Simulation summary

| Crystal | Symmetry | Case | lab value | Method | Calculated E_gap [eV] |
|---|---|---|---|---|---|
| MoSeTe | - | free-standing 2D crystal, biaxially strained in plane by +1.2% | - | PBEsol | 1.3 |
| In3GaO6 | R3 | - | - | PBE0 | 3.4 |
| B₂NAs | Cmm2 | in the B₂NP lattice | - | rSCAN | 0.0 |
| Ge3Si7 | Cm | -1% biaxial strain in the (100) plane | Si0.70Ge0.30 (alloy, amorphous): optical gap 1.5 eV (film, hydrogenated amorphous alloy) | PBE0@PBE | 1.6 |
| baddeleyite-type HfO₂ | - | biaxial ε∥ = +1.5%, (100) plane | unstrained HfO2 (monoclinic, P21/c): band gap 5.7 eV | PBE | 4.0 |
| Cd₂ZnS₂Se | P3m1 | under biaxial strain of +2.25% in the (0001) plane, other dimensions fixed | - | PBEsol | 0.6 |
| TaNbN₂ | P4/mmm | - | - | optB88-vdW | 0.0 |
| W₄SeTe₇ | P3m1 | -2% strain applied along the [11̄00] axis | - | HSE06@PBE | 1.0 |